Calculated properties

Formula & Symmetry & Method & Result \\
\hline
Ag$_2$LaF$_{11}$ & Ibam & r2SCAN meta-GGA & d$_{NN}$(F–F) 1.72 Å; closest Ag–F contact distance 1.93 Å; closest La–F contact distance 2.39 Å \\
Zn$_4$RuSc$_2$ & P4/nmm & r2SCAN meta-GGA & ε$_2$ at 3 eV excluding the intraband (Drude) term 17; ε$_2$ at 5 eV excluding the intraband (Drude) term 8.3 \\
InPd$_2$Ca & P6$_3$/mmc & r2SCAN meta-GGA & unscreened plasma energy of the conduction electrons 5.87 eV; minimum unscreened plasma energy over polarizations 4.46 eV; lowest plasmon energy 10.47 eV; −ε′/ε″ (633 nm) 0.60; total solar absorptance of an opaque surface 31 %; visible transmittance T$_{vis}$ at a film thickness of 10 nm 43 % \\
Ga$_2$InAg$_9$ & P4/mmm & r2SCAN meta-GGA & optical reflectivity R at 450 nm 65 %; optical reflectivity R at 550 nm 89 %; optical reflectivity R at 633 nm 90 %; optical reflectivity R at 650 nm 90 % \\
C$_{14}$H$_8$N$_6$O$_2$ & P2$_1$/c & r2SCAN+rVV10 & atomic volume 9.8 Å3/atom \\
MoTa$_2$ & I4/mmm & r2SCAN meta-GGA & optical reflectivity R at 450 nm 52 %; optical reflectivity R at 550 nm 53 %; optical reflectivity R at 633 nm 55 %; optical reflectivity R at 650 nm 55 % \\
BePbGeO$_4$ & Cm & r2SCAN meta-GGA & energy above the convex hull 19 meV atom⁻¹; cohesive energy per atom 5.13 eV/atom; density ρ 6.18 g/cm^3; ΔE$_f$ with SOC -1.964 eV/atom \\
PN$_2$H & P2$_1$2$_1$2$_1$ & r2SCAN meta-GGA & average QTAIM atomic volume of P 3.3 Å3; average QTAIM atomic volume of N 16.2 Å3; average QTAIM atomic volume of H 3.0 Å3 \\
CuPS4 & C2/c & r2SCAN+rVV10 & closest P–S contact distance 2.04 Å; closest Cu–S contact distance 2.21 Å \\
Ta4CrMn3 & P4/mmm & r2SCAN meta-GGA & magnetization 0.080 T; DOS spin polarization at E$_F$ -39 % \\
Pb$_3$Cd$_3$Th$_2$ & Pmmm & r2SCAN meta-GGA & average QTAIM atomic volume of Th 25.8 Å3; average QTAIM atomic volume of Cd 25.0 Å3; average QTAIM atomic volume of Pb 30.3 Å3 \\
BiBa$_6$Sb$_2$As & P2$_1$/c & r2SCAN+rVV10 & atomic volume 46.1 Å3/atom \\